First-principles data

MoSi2 [I4/mmm], brittle cleavage along a (001) sheet of N solutes occupying Si lattice sites, C11b structure, 2.44 N per nm² or 1 per 4 primitive cells of the plane, charge-neutral cell, cleaved between atomic planes 1.33 Å apart, Si-terminated on both sides; r2SCAN+rVV10 on r2SCAN geometries (remark: not checked against measurements); segregation energy per N atom from the bulk to the relaxed fracture surface (negative for an embrittler): -2.64 eV; relaxed (W_sep − W_sep,pure)/W_sep,pure: -18.9 %; Griffith work of fracture after relaxation (both fracture surfaces together): 4.44 J m⁻²